First-principles data

Within r2SCAN+D3(BJ)-ATM, a neutral O vacancy in NiAs-type BaO in P63/mmc (36-atom cell, Ba-rich) is found to have an E_form of 0.64 eV.